DFT results

OH on AlN(10-10) capped by one F per surface Al and one H per surface N, molecular adsorption, coverage 1.08 nm⁻² | r2SCAN+rVV10 (remark: not checked against measurements; a bond of the surface opens) | adsorption energy E_ads (negative = exothermic) -0.87 eV
Sn(NMe2)4 adsorbed on Ge(100)-(2×1), with one H on each dimer atom, molecular adsorption, coverage 0.78 nm⁻² | rev-vdW-DF2//r2SCAN+rVV10 (remark: not checked against measurements; at best metastable, as a reacted form is lower in r2SCAN+rVV10) | adsorption energy E_ads (negative = exothermic) -0.61 eV
O3 adsorbed on chlorinated α-Al2O3(0001) bearing 5.1 terminal Cl and 5.1 bridging OH per nm², molecular adsorption, coverage 0.73 nm⁻² | r2SCAN+rVV10 (remark: not checked against measurements) | adsorption energy E_ads (negative = exothermic) -0.44 eV
tetrakis(dimethylamido)hafnium(IV) on the clean GaP(110) surface, molecular adsorption, coverage 0.80 nm⁻² | rev-vdW-DF2//r2SCAN+rVV10 (remark: the same calculation in r2SCAN+rVV10 missed its lab check) | adsorption energy E_ads (negative = exothermic) -1.94 eV
adsorbed Ru(EtCp)2 on an adsorbate-free Mo(110) surface, molecular adsorption, coverage 0.89 nm⁻² | vdW-DF2 (remark: the same calculation in r2SCAN+rVV10 missed its lab check; partly dissociated, with a bond stretched by over 18%) | adsorption energy E_ads (negative = exothermic) -2.11 eV
Si2Cl6 adsorbed on Ni/Si-terminated NiSi(111) precovered with 6.9 CO per nm², 1.16 nm² cell | RPBE//rev-vdW-DF2 (remark: the same calculation in rev-vdW-DF2 missed its lab check on clean surfaces; the surface itself rearranges) | E_ads (negative if bound) 0.49 eV | change in adsorption energy relative to the clean surface (positive = weaker binding) 0.10 eV
adsorption structure of C2H4 on bare, non-hydroxylated β-Ga2O3(010), molecular adsorption, coverage 0.73 nm⁻² | ωB97M-V//r2SCAN+rVV10 (remark: the surface is metastable, as it has a lower form; a bond of the surface opens) | adsorption energy E_ads (negative = exothermic) -1.97 eV
SiH3N(CH3)2 adsorbate on tetragonal MoSi2(112) (Si termination) precovered with PF3 at 4.0 nm⁻², slab cell with a surface area of 1.24 nm² | RPBE//rev-vdW-DF2 (remark: the same calculation in rev-vdW-DF2 missed its lab check on clean surfaces; the surface itself rearranges; the layer rearranges into a lower form than its reference; an adsorbed state may be short-lived; the layer has a lower arrangement that the search missed; the search may have missed a lower arrangement of the layer) | E_ads (negative if bound) 0.31 eV
CH3 adsorbed on Al/Sc-terminated Al3Sc(111) precovered with 3.0 (Cp) per nm², 2.03 nm² cell | rev-vdW-DF2 (remark: this method missed its lab check on clean surfaces; the surface itself rearranges; may include a further rebuilding of the surface) | E_ads (negative if bound) -2.01 eV
RuCp2 adsorbed on bare C54-TiSi2(001), molecular adsorption, coverage 0.64 nm⁻² | r2SCAN+rVV10 (remark: not checked against measurements; partly dissociated, with a bond stretched by over 18%; the thin slab distorts; the surface is metastable, as it has a lower form; a bond of the surface opens) | adsorption energy E_ads (negative = exothermic) -2.59 eV
H2 adsorbed on O-precovered Rh(211) with 7.5 O atoms per nm², slab cell with a surface area of 1.07 nm² | optB88-vdW//rev-vdW-DF2 (remark: the same calculation in rev-vdW-DF2 missed its lab check on clean surfaces) | E_ads (negative if bound) -0.23 eV
EtSH adsorbed on a free monolayer of MoSe2, coverage 0.66 per nm², intact | r2SCAN+rVV10 (remark: not checked against measurements) | adsorption energy E_ads (negative = exothermic) -0.34 eV
N2O adsorbed on the Ir(111) surface with 1.9 preadsorbed Cp ligands per nm², slab cell with a surface area of 1.61 nm² | r2SCAN+rVV10//rev-vdW-DF2 (remark: the same calculation in rev-vdW-DF2 missed its lab check on clean surfaces; the layer rearranges into a lower form than its reference) | E_ads (negative if bound) -1.04 eV
SiH3N(CH3)2 adsorbed on Si-terminated PtSi(011) (axes b < a < c) precovered with 6.3 Cl per nm², 1.58 nm² cell | r2SCAN+rVV10//rev-vdW-DF2 (remark: the same calculation in rev-vdW-DF2 missed its lab check on clean surfaces) | E_ads (negative if bound) -0.37 eV
RuO4 adsorption on NH2- and H-covered Si(100)-2×1, one NH2 and one H per dimer, all NH2 on the same side of the row, molecular adsorption, coverage 0.85 nm⁻² | r2SCAN+rVV10 (remark: not checked against measurements; the gap nearly closes, so it's sensitive to the cell and method; at best metastable, as a reacted form is lower in r2SCAN+rVV10; a bond of the surface opens) | adsorption energy E_ads (negative = exothermic) -2.92 eV
NiCl2 adsorbed on Si-terminated NiSi2(111) precovered with 7.8 H per nm², 1.15 nm² cell | RPBE//rev-vdW-DF2 (remark: the same calculation in rev-vdW-DF2 missed its lab check on clean surfaces; the layer rearranges into a higher form than its reference, and a lower one may exist; it may split as it lands) | E_ads (negative if bound) -1.42 eV | change in adsorption energy relative to the clean surface (positive = weaker binding) 0.72 eV
HI adsorbate on a bare m-HfO2(-111) slab, molecular adsorption, coverage 0.76 nm⁻² | rev-vdW-DF2//r2SCAN+rVV10 (remark: not checked against measurements; at best metastable, as a reacted form is lower in r2SCAN+rVV10) | adsorption energy E_ads (negative = exothermic) -0.47 eV
HCOOH adsorbed on Ru(0001) precovered with 2.5 acac per nm², 1.59 nm² cell, acac: acetylacetonate | rev-vdW-DF2 (remark: this method missed its lab check on clean surfaces) | E_ads (negative if bound) -0.69 eV
Si2Cl6 adsorbed on Cl-precovered (7.4 nm⁻²) Si-terminated Mo3Si(110), slab cell with a surface area of 1.35 nm² | r2SCAN+rVV10//rev-vdW-DF2 (remark: the same calculation in rev-vdW-DF2 missed its lab check on clean surfaces) | E_ads (negative if bound) -0.50 eV
SiCl4 adsorbed on Si-terminated TaSi2(10-12) precovered with 15.7 F per nm², 1.53 nm² cell | rev-vdW-DF2 (remark: this method missed its lab check on clean surfaces; the surface itself rearranges; the layer rearranges into a lower form than its reference; the layer has a lower arrangement that the search missed; the search may have missed a lower arrangement of the layer; may include a further rebuilding of the surface) | E_ads (negative if bound) -0.31 eV | change in adsorption energy relative to the clean surface (positive = weaker binding) 0.10 eV
SiMe3Cl adsorbed on GaAs(100)-(2×2), ending in As dimers with one H each, molecular adsorption, coverage 0.78 nm⁻² | rev-vdW-DF2//r2SCAN+rVV10 (remark: not checked against measurements) | adsorption energy E_ads (negative = exothermic) -0.40 eV
PH3 on GaN(0001) with one in four top Ga atoms left bare and the other three H-capped, molecular adsorption, coverage 0.95 nm⁻² | HSE06-D3//r2SCAN+rVV10 (remark: not checked against measurements; the slab has an unscreened polarization field) | adsorption energy E_ads (negative = exothermic) -1.46 eV
ZnEt2 adsorbed on bare tetragonal W2N(001), of the β-Mo2N type, molecular adsorption, coverage 0.68 nm⁻² | r2SCAN+rVV10 (remark: this method missed its lab check; the surface is metastable, as it has a lower form; at best metastable, as a reacted form is lower in r2SCAN+rVV10) | adsorption energy E_ads (negative = exothermic) -2.57 eV
SiCl4 adsorption on the Ru/Si-terminated CsCl-type RuSi(110) surface bearing 12.3 O per nm², slab cell with a surface area of 0.97 nm² | rev-vdW-DF2 (remark: this method missed its lab check on clean surfaces; the surface itself rearranges; the layer rearranges into a lower form than its reference; an adsorbed state may be short-lived; the layer has a lower arrangement that the search missed; the search may have missed a lower arrangement of the layer; may include a further rebuilding of the surface) | E_ads (negative if bound) -0.46 eV | change in adsorption energy relative to the clean surface (positive = weaker binding) -0.04 eV
H2/CoSi(100) adsorption system (Co/Si-terminated, precovered with 13.7 Si atoms nm⁻²), slab cell with a surface area of 1.17 nm² | optB88-vdW//rev-vdW-DF2 (remark: the same calculation in rev-vdW-DF2 missed its lab check on clean surfaces) | E_ads (negative if bound) -0.08 eV
MoCl5 on the unpassivated, Ti-terminated (111) surface of TiN, molecular adsorption, coverage 1.08 nm⁻² | r2SCAN+rVV10 (remark: this method missed its lab check; may include a change of the slab's magnetic state; the slab's magnetism is unchecked; the slab's magnetism is probably much exaggerated; at best metastable, as a reacted form is lower in r2SCAN+rVV10) | adsorption energy E_ads (negative = exothermic) -9.15 eV
InCl3 adsorbed on bare monoclinic ZrO2(-111), coverage 0.75 per nm², intact | ωB97M-V//r2SCAN+rVV10 (remark: not checked against measurements; counts from the monomer, though the vapour can be largely dimers) | adsorption energy E_ads (negative = exothermic) -3.08 eV
N2O on fluorinated rutile SnO2(110) (4.7 terminal F and 4.7 bridging F per nm²), molecular adsorption, coverage 0.78 nm⁻² | HSE06-D3//r2SCAN+rVV10 (remark: not checked against measurements; depends on the slab's thickness) | adsorption energy E_ads (negative = exothermic) -0.26 eV
Al(CH3)3 on F-precovered (17.5 nm⁻²) Al-terminated γ-TiAl(110), slab cell with a surface area of 1.37 nm² | r2SCAN+rVV10//rev-vdW-DF2 (remark: the same calculation in rev-vdW-DF2 missed its lab check on clean surfaces; the surface itself rearranges; an adsorbed state may be short-lived; the layer has a lower arrangement that the search missed; the search may have missed a lower arrangement of the layer; may include a further rebuilding of the surface; the slab's lower magnetic state isn't used) | E_ads (negative if bound) -0.90 eV
Si3H8 adsorbed on Si-terminated MnP-type RhSi(011) (axes b < a < c) precovered with 12.6 Si per nm², 1.58 nm² cell | optB88-vdW//rev-vdW-DF2 (remark: the same calculation in rev-vdW-DF2 missed its lab check on clean surfaces; the search may have missed a lower arrangement of the layer) | E_ads (negative if bound) -0.69 eV
AlI3 adsorbed on Ti-precovered (17.9 nm⁻²) Al-terminated Al3Ti(110), slab cell with a surface area of 1.4 nm² | optB88-vdW//rev-vdW-DF2 (remark: the same calculation in rev-vdW-DF2 missed its lab check on clean surfaces; the surface itself rearranges; the program warned about an electronic state; an adsorbate has partly split; it may split as it lands) | E_ads (negative if bound) -4.41 eV
SiF3N(CH3)2 adsorbed on Co/Si-terminated CoSi2(110) | r2SCAN+rVV10//rev-vdW-DF2 (remark: the same calculation in rev-vdW-DF2 missed its lab check) | E_ads (negative if bound) -0.74 eV | formation energy relative to CH4(g), NH3(g), SiH4(g), HF(g) and H2(g) -3.40 eV